First-principles data

r2SCAN meta-GGA predicts that In5As4P (space group No. 4) has a density of 5.39 g/cm³, an energy above competing phases of 9 meV/atom and a cohesive energy of 3.06 eV/atom.
HSE06 hybrid DFT predicts that CuLaO3 (space group No. 167) has a calculated band gap of 1.79 eV.
revTPSS gives strontium oxide (space group No. 164) a net moment of 0.00 μB per atom.
r2SCANh predicts that Cd2GeTe4 (space group No. 82) has an energy of formation of -0.37 eV per atom.
r2SCAN+rVV10 gives Ta4Ba3KCs5O16 (space group No. 38) (nonmagnetic calculation) a volume of 18.5 Å³ per atom.
DFT (PBEsol) predicts that Ca5YGe3 (space group Imm2) has a net moment of 0.00 μB per atom.
r2SCAN meta-GGA gives Zr6N5 (space group C2/m) a shear modulus of 124 GPa and a Young's modulus of 315 GPa.
r2SCAN+rVV10 predicts that 6H-silicon carbide (space group No. 186) has a density of 3.23 g/cm³, an energy above competing phases of -324 meV/atom and a cohesive energy of 6.59 eV/atom. In experiments on it, the density is 3.21 g/cm³ (6H) and the cohesive energy is 6.34 eV per atom (6H).
r2SCAN+U gives Ti3O4 (space group No. 12) a bulk modulus of 153 GPa.
r2SCAN+rVV10 gives K3AsO3 (space group No. 198) a bulk modulus of 28 GPa.
r2SCAN+rVV10 gives Sn13HgSe26 (space group No. 2) an energy of formation of -0.41 eV per atom.
r2SCAN meta-GGA gives the (101) facet of Ti6C2O (space group No. 136) a surface energy of 2.64 J/m².